C₂H₆ on the GaN(0001) surface with 3/4 ML OH and 1/4 ML H₂O on the top Ga atoms, coverage 0.95 × 10¹⁴ cm⁻², molecular state
functional: r2SCAN+rVV10
remark: the slab has an unscreened polarization field; the surface is metastable, as it has a lower form
shortest nonbonded distance from adsorbate C to surface H: 2.56 Å
largest change in C-C bond length on adsorption: 0.002 Å
largest change in C-H bond length on adsorption: 0.002 Å